r²SCAN gives NiCu2Al4 intermetallic (I4/mmm) an electronic DOS in a window of about ±0.4 eV centered on the Fermi energy of 0.231 states/eV per atom.

r²SCAN predicts that a neutral Rh-on-Pt antisite in RhPt intermetallic (P4/nmm) (32 atoms per supercell) has an average outward breathing displacement of the defect's nearest neighbours of -0.017 Å and a max. displacement of host atoms of 0.019 Å.

HSE06+D3(BJ) predicts that Bi replacing Te (6-fold site) in rhombohedral As2Te3 (1 out of 21) has a computed E_LUMO − E_HOMO of 0.000 eV.

r²SCAN gives the (001) surface of Rb2CdF4 (I4/mmm) (13.8 Å film) a computed band gap of 4.73 eV.

GGA-PBEsol gives the (010) facet of CrRh2 intermetallic (Cmcm) (film 6.8 angstroms in thickness) an electronic DOS in a window of about ±0.2 eV centered on the Fermi energy of 1.624 states/eV per atom.

GGA-PBEsol predicts that ordered Cd0.8Hg0.2S0.8Te0.2 (Imm2) has a volume per atom of 26.5 Å3/atom.

DFT-LDA gives MgPt4Pd4 intermetallic (I4/mmm) an electronic DOS in a window of about ±0.2 eV centered on the Fermi energy of 1.110 states/eV per atom.

r²SCAN gives P replacing Se (site 3 of 3) in La6GeSe5 (C2/m) (1 out of 15) an energy of substitution of 0.65 eV.

r²SCAN predicts that B2 ScZn (Pm-3m) has an electronic DOS in a window of about ±0.2 eV centered on the Fermi energy of 0.767 states/eV per atom and an average electron speed at the Fermi level of 4.188 10⁵ m/s.

GGA-PBEsol gives LiSbO2 (P4/nmm) a volume per atom of 13.0 Å3/atom.

GGA-PBEsol gives Sn replacing vanadium in cesium silver vanadium sulfide (Cs2AgVS4) (Fddd) (16.7% Sn doping) a lattice parameter a of 5.821 Å, a unit cell dimension b of 13.86 Å, a c-axis lattice parameter of 24.03 Å, an average of the 4 shortest interatomic distances from the doping site of 2.399 Å and a ΔV/V (per-atom volumes) of 1.340 %.

PBEsol+SOC predicts that the (110) surface of Ga2PAs (Pca21) (9.6 Å film) has an ionization potential of 4.86 eV.

r2SCAN+SOC gives the (10-10) facet of W6Ag intermetallic (R-3) (film 10.3 angstroms in thickness) an electronic DOS in a window of about ±0.2 eV centered on the Fermi energy of 0.648 states/eV per atom.

GGA-PBEsol gives Al replacing Ga (next to 4 Au and 8 Rh) in MnRh4AuGa2 intermetallic (P4/mmm) (1 out of 8) an energy of substitution of -0.62 eV.

HSE predicts that the (110) surface of MoPt3 (Pmmm) (6.8 Å film) (remark: doubtful: it includes the strain energy of another functional's geometry) has a surface energy per unit area of 2.04 J/m².

HSE gives FeK2GeTe4 (I-42m) (remark: doubtful: the cell isn't fully relaxed) a computed largest eigenvalue gap in the neighborhood of the Fermi level of 0.934 eV, a computed E_LUMO − E_HOMO of 0.934 eV and a largest atomic spin magnetic moment of 3.667 μB.

GGA-PBEsol gives Y6Cu2ZnAg3 intermetallic (I4mm) an enthalpy of formation of -0.30 eV/atom.

r²SCAN predicts that ruthenium osmium telluride (RuOsTe4) (P2/m) has a lattice parameter a of 5.327 Å, a unit cell dimension b of 4.056 Å, a c-axis lattice parameter of 6.439 Å, a ρ of 9.568 g cm⁻³, an avg. NN distance r_NN of 2.640 Å and a β (conventional cell) of 90.03 degrees.

PET-MAD-S 1.6 (machine-learned potential) predicts that a neutral vacancy on the Sn sublattice (site 2 of 2) in magnesium lead tin selenide (MgPb2Sn2Se5) (Imm2) (30-atom cell, chemical potentials of the pure elements) has a defect formation enthalpy ΔH_f of 0.61 eV.

v2-sregTM predicts that Mn replacing Nb in beta-Nb2C (P-31m) (1 out of 18) has an electronic DOS in a window of about ±0.4 eV centered on the Fermi energy of 0.483 states/eV per atom, a degree of spin polarisation around E_F of 2.50 %, a M_tot per cell of 1.454 μB and a largest atomic spin magnetic moment of 2.251 μB.

PET-OMAD-S (machine-learned potential) gives Al6As5N (P31m) a G_Hill of 41.49 GPa, an E_Hill of 106.0 GPa, a highest Γ-point phonon frequency of the simulation cell of 579.1 cm⁻¹, a mixing enthalpy with respect to P63mc AlN and P63mc AlAs of 88.90 meV per atom, a Poisson's ratio from the Hill-averaged bulk and shear moduli of 0.278 and a H_V (empirical estimate) of 6.265 GPa.

GGA-PBEsol predicts that Ag replacing Si (site 1 of 2) in keatite (SiO2) (1 out of 12) has a lattice parameter a of 7.303 Å, a c-axis lattice parameter of 9.052 Å, an average of the 4 shortest interatomic distances from the doping site of 1.969 Å and a ΔV/V (per-atom volumes) of -6.311 %.

SevenNet-0 (machine-learned potential) predicts that Ni replacing Zn in chalcopyrite SnZnAs2 (1 out of 8) has an energy of substitution of 0.81 eV.

r²SCAN gives a neutral vacancy on the Mg sublattice in MgMoPd6 intermetallic (P4/mmm) (32 atoms per supercell) an average outward breathing displacement of the defect's nearest neighbours of -0.017 Å and a max. displacement of host atoms of 0.027 Å.

r2SCAN+SOC gives the (001) surface of Mg2Pd2Ga3 (C2/m) (18.6 Å film) a surface energy per unit area of 1.31 J/m².

rVV10 gives neutral interstitial B in Sb3Te2S (P-3m1) (48 atoms per supercell) (remark: doubtful) a M_tot per cell of 0.176 μB and a largest atomic spin magnetic moment of 0.028 μB.

GGA-PBEsol gives the (001) facet of iridium nickel oxide (Ir2NiO6) (P42/mnm) (film 18.5 angstroms in thickness) a surface energy per unit area of 2.96 J/m².

vdW-DF2 gives the (311) facet of L12 Rh3Sc (film 7.0 angstroms in thickness) an electronic DOS in a window of about ±0.2 eV centered on the Fermi energy of 1.103 states/eV per atom.

r²SCAN predicts that Co replacing Zn in barium zinc oxide (Ba2ZnO3) (C2/c) (1 out of 4) has a M_tot per cell of 3 μB and a largest atomic spin magnetic moment of 2.418 μB.

MACE-MPA-0 (machine-learned potential) predicts that the (10-10) facet of hafnium copper telluride (Hf6CuTe2) (P-62m) (film 6.5 angstroms in thickness) has a surface energy per unit area of 0.99 J/m².

GGA-PBEsol predicts that a neutral vacancy on the Au sublattice in cesium gold copper arsenide (Cs4AuCuAs2) (C2/m) (32-atom cell, chemical potentials of the pure elements) has a defect formation enthalpy ΔH_f of 1.55 eV.

SOGGA predicts that CaSnZn2O4 (Pmm2) has a volume per atom of 15.8 Å3/atom.